DFT results

ordered Hf$_{0.5}$Zr$_{0.5}$TaSi$_{2}$ (space group Pm) by DFT-PBEsol -> mean density of states in a window of roughly ±0.2 eV centred on E$_{F}$ 0.401 states/eV per atom
MoReTe$_{4}$ (space group P-6m2) by DFT-r2SCAN -> mean density of states in a window of roughly ±0.2 eV centred on E$_{F}$ 0.328 states/eV per atom, spin polarization P close to the Fermi level 78.84 %, highest spin moment of any atom 1.000 Bohr magnetons
FeNbO2Se2 (space group Cmmm) by revPBE (remark: not the ground state) -> mean density of states in a window of roughly ±0.2 eV centred on E$_{F}$ 0.637 states/eV per atom, spin polarization P close to the Fermi level -26.09 %, highest spin moment of any atom 2.994 Bohr magnetons
ordered Ta$_{0.2}$Nb$_{0.8}$N (space group Amm2), +0.8% biaxial strain in the (001) plane by DFT-r2SCAN -> mean density of states in a window of roughly ±0.2 eV centred on E$_{F}$ 0.065 states/eV per atom, energy relative to the unstrained structure 3.200 meV atom⁻¹, half-trace of the in-plane stress tensor (compression negative) 5.903 GPa